DFT results

FrCsPtH2 (francium cesium platinum hydride) (#129)
functional: r²SCAN
formation energy: -0.4 eV/atom

Ta3WTi2C6 (tantalum tungsten titanium carbide) (#164), uniaxial strain ∥ [11-20]: -1%
functional: HSE
density of states within about 0.4 eV of the Fermi level: 0.254 states/eV per atom
energy relative to the unstrained cell: 1.858 meV/atom
uniaxial stress, positive in tension: -5.644 GPa

SrMn2F6 (strontium manganese fluoride) (#162)
functional: DFT-LDA
largest spin moment on one atom: 4.421 μB
magnetocrystalline anisotropy (positive for an easy axis): 0.001 meV/atom
magnetocrystalline anisotropy per volume (positive for an easy axis): 0.007 MJ/m³
orbital moment of the most magnetic element: 0.004 μB

BaSrSc4O8 (barium strontium scandium oxide) (#162)
functional: DSH
calculated band gap: 6.9 eV

Li2MnCl4 (lithium manganese chloride) (#121), (001) plane strained biaxially by +2.4%
functional: r²SCAN
largest spin moment on one atom: 4.277 μB

NaSr3Ta2O9 (sodium strontium tantalum oxide) (#164)
functional: r²SCAN
density of states within about 0.4 eV of the Fermi level: 0.554 states/eV per atom

VZnHgGa (Pmma)
functional: PBEsol+DMFT
calculated band gap: 0.0 eV

Hf4Au4BiSb3 (Fmm2)
functional: r2SCAN+D3(BJ)
density of states within about 0.4 eV of the Fermi level: 0.446 states/eV per atom